DFT results

Sc4V6C9 (2 1 1) (P2/m); r2SCAN meta-GGA; work function Φ: 3.78 eV
Mg3In3Bi (0 1 0) (Cmmm); r2SCAN+rVV10; work function Φ: 3.95 eV
AgAu2Al6 (P-3m1), (10-10) surface; r2SCAN meta-GGA; work function Φ: 4.10 eV
Ta2MnAl3 (P63/mmc), (20-21) surface; r2SCAN meta-GGA; work function Φ: 4.29 eV
WRu2Ir (Cmcm), (110) surface; r2SCAN meta-GGA; work function Φ: 4.97 eV
Tm3Pt3Ga8 (Immm), (123) surface; r2SCAN meta-GGA; work function Φ: 4.26 eV
Sc2C (R-3m), (0001) surface; r2SCAN meta-GGA; work function Φ: 3.79 eV
Ni2CuSi (2 1 1) (Fm-3m), no spin; r2SCAN meta-GGA; work function Φ: 4.67 eV